r²SCAN+rVV10//rev-vdW-DF2 run on an adlayer of CO on Si-terminated tetragonal WSi2(112), 1.24 nm² cell (remark: not checked against measurements; the surface itself rearranges; at best metastable in rev-vdW-DF2) finished: average adsorption energy per adsorbate at a coverage of 8.0 nm⁻² (negative if bound) = -0.83 eV, average adsorption energy per adsorbate at a coverage of 12.1 nm⁻² (negative if bound) = -0.64 eV